DFT results

Within DFT-PBE, the (100) surface of GaAl2Sb2As [No. 44] (film thickness 10.7 Å) is found to have a surface energy per unit area of 0.5 J m⁻².

Within PET-MAD-S 1.6 (machine-learned potential), the (10-10) surface of Mg2Cu3Si [P63/mmc] (4.3 Å film) is found to have a surface energy per unit area of 1.4 J m⁻².

The (100) surface of SrCdGeTe4 [No. 111] (film thickness 21.0 Å) was studied in PET-OMat-S+D3(BJ) (machine-learned potential), where its surface energy per unit area equals 0.3 J m⁻².

Within DFT (LDA), the (11-20) surface of Ti2NCl [No. 187] (film thickness 6.0 Å) (remark: doubtful: it includes the strain energy of another functional's geometry) is found to have a surface energy per unit area of 1.5 J m⁻².

Within DFT-PBEsol, the (11-20) surface of ordered Cd0.2Hg0.8Te [No. 160] (film thickness 9.2 Å) is found to have a surface energy per unit area of 0.2 J m⁻².

Within DFT-PBE, the (010) surface of platinum indium antimonide Pt4InSb [No. 12] (film thickness 4.0 Å) (remark: doubtful: it includes the strain energy of another functional's geometry) is found to have a surface energy per unit area of 1.4 J m⁻².

Within r2SCAN+D3(BJ), the (100) surface of Cd2ZnSSe2 [No. 119] (film thickness 4.2 Å) is found to have a surface energy per unit area of 0.5 J m⁻².

Within CHGNet 0.3.0 (machine-learned potential), the (11-20) surface of Ge6SiC [No. 156] (film thickness 5.8 Å) is found to have a surface energy per unit area of 0.3 J m⁻².

The (010) surface of HfZr2TiN2 [Amm2] (7.7 Å film) was studied in vdW-DF-C09 (remark: doubtful: it includes the strain energy of another functional's geometry), where its surface energy per unit area equals 2.7 J m⁻².

The (010) surface of W2MoGeSi5 [Cm] (6.8 Å film) was studied in DFT-r2SCAN, where its surface energy per unit area equals 2.3 J m⁻².

Within PET-OMat-S+D3(BJ) (machine-learned potential), the (11-20) surface of wurtzite CdS [P63mc] (4.1 Å film) is found to have a surface energy per unit area of 0.5 J m⁻².

Within MACE-MPA-0 (machine-learned potential), the (001) surface of monoclinic Cr3Se4 [No. 12] (film thickness 17.2 Å) is found to have a surface energy per unit area of 1.0 J m⁻².

The (001) surface of C11b NbSi2 [I4/mmm] (16.3 Å film) was studied in DFT-r2SCAN (remark: doubtful: it includes the strain energy of another functional's geometry), where its surface energy per unit area equals 1.8 J m⁻².

Within DFT-PBEsol, the (100) surface of WMo3N2 [Imm2] (8.4 Å film) is found to have a surface energy per unit area of 2.3 J m⁻².

The (010) surface of cobalt monoboride (CoB) [No. 62] (film thickness 4.6 Å) was studied in MACE-MPA-0 (machine-learned potential), where its surface energy per unit area equals 2.7 J m⁻².

Within BLYP, the (110) surface of vacancy-ordered double perovskite cesium hexabromoplatinate (film thickness 15.0 Å) (remark: doubtful: it includes the strain energy of another functional's geometry) is found to have a surface energy per unit area of 0.0 J m⁻².

Within PET-MAD-S 1.6 (machine-learned potential), the (010) surface of In3AsSb2 [Imm2] (20.3 Å film) is found to have a surface energy per unit area of 0.4 J m⁻².

Within PET-OMat-S (machine-learned potential), the (110) surface of Ru-Fe-Ni compound RuFe2Ni3 [No. 123] (film thickness 3.5 Å) is found to have a surface energy per unit area of 2.4 J m⁻².

The (311) surface of manganese (Mn) [No. 225] (film thickness 13.6 Å) was studied in PET-MAD-S 1.6 (machine-learned potential), where its surface energy per unit area equals 3.5 J m⁻².

The (001) surface of yttrium scandium nitride YSc2N3 [No. 71] (film thickness 14.7 Å) was studied in DFT-PBEsol, where its surface energy per unit area equals 3.1 J m⁻².

The (010) surface of RbBSe3 [No. 14] (film thickness 6.1 Å) was studied in DFT-PBEsol, where its surface energy per unit area equals 0.1 J m⁻².

Within DFT-PBEsol, the (010) surface of Nb2As3P [Cm] (10.0 Å film) is found to have a surface energy per unit area of 1.8 J m⁻².

Within MEAM (force field), the (11-20) surface of Ni-Pd compound NiPd [No. 166] (film thickness 6.6 Å) is found to have a surface energy per unit area of 1.7 J m⁻².

As measured, Ag (Fm-3m) has a mean surface energy of 1.14 J/m² (crystal-vapour). Within DFT-PBEsol, the (001) surface of Ag [Fm-3m] (6.1 Å film) is found to have a surface energy per unit area of 1.1 J m⁻².

The (11-20) surface of Ga2CO [No. 156] (film thickness 8.3 Å) was studied in PW91 (remark: doubtful: it includes the strain energy of another functional's geometry), where its surface energy per unit area equals 1.2 J m⁻².

Within optB86b-vdW, the (11-20) surface of VBGe2 [No. 156] (film thickness 7.2 Å) (remark: doubtful: it includes the strain energy of another functional's geometry) is found to have a surface energy per unit area of 0.4 J m⁻².

Within PET-MAD-S 1.6 (machine-learned potential), the (11-20) surface of Zn5Se2Te3 [R3m] (6.4 Å film) is found to have a surface energy per unit area of 0.4 J m⁻².

The (001) surface of ordered Hf0.5Zr0.5O2 [No. 11] (film thickness 7.1 Å) was studied in DFT-PBEsol (remark: doubtful: the cells may differ in a second way, such as a distortion that only some of them made, so their differences needn't come from the stated change), where its surface energy per unit area equals 1.2 J m⁻².

As measured, Al (fcc, Fm-3m) has a mean surface energy of 1.169 J/m² (polycrystal, ultrasonic measurement). Within DFT (LDA), the (111) surface of α-aluminum (film thickness 7.0 Å) is found to have a surface energy per unit area of 0.9 J m⁻².

The (110) surface of YScInN3 [I4mm] (9.4 Å film) was studied in DFT-PBEsol, where its surface energy per unit area equals 1.0 J m⁻².

Within WC, the (001) surface of rock-salt potassium fluoride (film thickness 21.3 Å) (remark: doubtful: it includes the strain energy of another functional's geometry) is found to have a surface energy per unit area of 0.2 J m⁻².

The (100) surface of NbAsP [No. 12] (film thickness 15.8 Å) was studied in DFT-r2SCAN, where its surface energy per unit area equals 2.2 J m⁻².